formula & system & functional & remark & surface stress along the 5.04 Å cell edge (tensile positive) [N/m] & surface stress τ transverse to the 5.04 Å unit-cell edge (τ > 0 tensile) [N/m] & magnitude of the surface stress fxy (x along the 5.04 Å cell edge) [N/m] \\
\hline
unsupported (001) nanosheet comprising 6 cationic layers of orthorhombic Pca21-Hf0.5Zr0.5O2 & P along c, Hf and Zr ordered on alternate planes, 1×2 in-plane supercell, transfer of 1 O²⁻ per 53 Å² from the negative side to the positive side & r2SCAN+rVV10 & not checked against measurements; it may have no barrier to the lower form; only metastable & 0.21 & 1.85 & 0.47 \\
antipolar o-HfO2 (100) film (Pbca, freestanding, 5 cation layers thick) & bare slab, Miller indices for a 10.0 × 5.2 × 5.0 Å cell & r2SCAN+rVV10 & not checked against measurements & 1.00 & 1.59 & 2.40 \\